DFT results

Crystal	Symmetry	System	Functional	Computed E_g^dir [eV]
tetragonal potassium niobate	-	-1% biaxial strain in the (110) plane	WC	2.410
Mo3Se4Te2	P-6m2, #187	-	PBEsol+SOC	0.609